First-principles data

Sc₃HfN₄ (scandium hafnium nitride) in I4/mmm; r²SCAN, from the Fermi surface; average Drude plasma frequency 5.08 eV
FeBe₄Al intermetallic in F4̄3m; r2SCAN meta-GGA; V/N 9.1 Å³ per atom
pyrite-type ZnSe₂ in Pa3̄, temperature: 900, bands: hse06, carriers: electrons, doping: 19; strained cells' stresses (r²SCAN); longitudinal elastic stiffness given to AMSET 107 GPa
LiYSn in F-43m, temperature: 300, mass of: Li, mass: 60.0; Boltzmann equation in PET-MAD, on a structure that the potential relaxed and DFT didn't, with Li's mass set to 60; wave-like tunneling fraction of κ_L at 300 K from the Boltzmann transport equation with a machine learning potential and one element's atomic mass altered 2.00 %; 4ph share of the total scattering rate of heat-carrying phonons at 300 K (phonon BTE with an ML potential, mass substitution on one element) 14.0 %; phonon mean free path at 50% cumulative lattice thermal conductivity at 300 K (BTE, machine-learning potential, one element's mass changed) 45.7 nm; a-axis lattice thermal conductivity at 300 K (BTE, machine-learned potential, atomic mass of one element modified) 3.62 W m⁻¹ K⁻¹; κ_L along b at 300 K (BTE, MLIP, one element's mass modified) 3.62 W m⁻¹ K⁻¹; lattice thermal conductivity along the c axis at 300 K (BTE, machine-learning potential) with the atomic mass of one element changed 3.62 W m⁻¹ K⁻¹
MnFe2B4 in Immm; r2SCAN meta-GGA; net magnetization 0.00 Bohr magnetons per atom
RuSiSe in Pmn21; DD-r²SCANH with spin-orbit coupling; DD-r²SCANH E_g(min. direct) − E_g(fundamental) 0.26 eV
InZr₂Te₄ (indium zirconium telluride) in P2/m; r²SCAN with the coupling to phonons; electronic specific heat coefficient γ calculated with r2SCAN 10.01 mJ/(mol K²)
CaAl₂O₄ (calcium aluminum oxide) in R3; r2SCAN meta-GGA; static dielectric constant ε_0 4.4